## Cu(hfac)2 adsorbed on Al/Cu-terminated θ-CuAl2(101), hfac: hexafluoroacetylacetonate
rev-vdW-DF2 results
remark: a bond is so stretched that an adsorbate may be little more than its pieces; some starts fell apart, so it may be short-lived
shortest bond from adsorbate Cu to surface Al: 2.41 Å
shortest bond from adsorbate Cu to surface Cu: 2.48 Å
shortest bond from adsorbate O to surface Al: 1.80 Å
shortest bond from adsorbate O to surface Cu: 2.23 Å
longest O-C bond length within the adsorbate: 1.33 Å
longest C-C bond length within the adsorbate: 1.55 Å